Computed values

Formula & Symmetry & Case & Method & Remark & Result \\
\hline
intermetallic SrMgZn2(11-20) surface & R-3m, no. 166 & t_film = 4.6 Å & hybrid DFT (HSE06) & - & near-Fermi-level density of states (DOS, window half-width ≈ 0.2 eV) 0.705 states/eV per atom \\
intermetallic FeCoNi3(110) surface & I4mm, no. 107 & t_film = 3.5 Å & DFT (PBEsol) & - & near-Fermi-level density of states (DOS, window half-width ≈ 0.2 eV) 1.540 states/eV per atom; degree of spin polarisation around EF -74.01 %; maximum spin magnetic moment on a single atom 2.928 μB \\
Zr4CN3 & P-3m1 & (10-10) surface, 13.8 Å film & r²SCAN+D3(BJ)-ATM & - & near-Fermi-level density of states (DOS, window half-width ≈ 0.2 eV) 0.297 states/eV per atom \\
L12 MnNi3(311) surface & - & t_film = 6.3 Å & DFT (r2SCAN) & - & near-Fermi-level density of states (DOS, window half-width ≈ 0.2 eV) 0.713 states/eV per atom; degree of spin polarisation around EF -54.33 %; maximum spin magnetic moment on a single atom 4.082 μB \\
intermetallic BaY2Ag3 & - & thin (110)-oriented layer, ca. 8 Å thick, in the ordered crystal's own setting & DFT (r2SCAN) & - & near-Fermi-level density of states (DOS, window half-width ≈ 0.2 eV) 1.024 states/eV per atom \\
intermetallic BaSr4Ca & P4/mmm, no. 123 & - & HSEsol & - & near-Fermi-level density of states (DOS, window half-width ≈ 0.2 eV) 1.032 states/eV per atom \\
intermetallic CaMgAuAl(001) surface & C2/m, no. 12 & t_film = 22.7 Å & PBEsol+D3(BJ) & doubtful & near-Fermi-level density of states (DOS, window half-width ≈ 0.2 eV) 0.528 states/eV per atom \\
intermetallic TaPd3(100) surface & P2_1/m, no. 11 & t_film = 9.5 Å & DFT (r2SCAN) & - & near-Fermi-level density of states (DOS, window half-width ≈ 0.2 eV) 0.575 states/eV per atom \\
intermetallic BaPt2Al2 & I4/mmm, no. 139 & - & DFT (LDA) & - & near-Fermi-level density of states (DOS, window half-width ≈ 0.2 eV) 0.435 states/eV per atom \\
intermetallic Y3IrNi2Al3(10-10) surface & P-62m, no. 189 & t_film = 6.0 Å & DFT (PBEsol) & - & near-Fermi-level density of states (DOS, window half-width ≈ 0.2 eV) 0.766 states/eV per atom \\
copper bromide CuBr2 & C2/m, no. 12 & isolated sheet, number of layers: 1 & r²SCAN+rVV10 & - & near-Fermi-level density of states (DOS, window half-width ≈ 0.2 eV) 0.903 states/eV per atom \\
intermetallic Nb3WMo6(010) surface & P2_1/m, no. 11 & t_film = 8.9 Å & DFT (r2SCAN) & - & near-Fermi-level density of states (DOS, window half-width ≈ 0.2 eV) 0.736 states/eV per atom \\